Computed values

Within r2SCAN meta-GGA, the Mo_Al-O_i pair in CuAl2 (copper dialuminide) [I4/mcm, No. 140] (θ phase structure, 96-site supercell, 2.24 Å apart, sharing no host neighbours, O beside 3 Al) is found to have a d_min(O-Al) of 1.85 Å.
The V_Ni–O complex in NiAl (nickel monoaluminide) [Pm-3m, No. 221] (O with 4 Al and 1 Ni neighbors) was studied in r2SCAN meta-GGA, where its d_min(O-Al) equals 1.97 Å, its d_min(O-Ni) equals 1.98 Å and its distance from O to the nearest ideal Ni lattice site (vacant) equals 1.18 Å.